## SiO2 (amorphous, OH coverage 4.1 nm⁻²), reaction O-H* + SiH2Me2 → O-SiHMe2* + H2 (first ligand exchange), in-plane supercell area of 1.45 nm²
r2SCAN+rVV10 results
remark: one patch of a glass that a learned potential made
lower bound on the transition state's imaginary frequency: 695 cm-1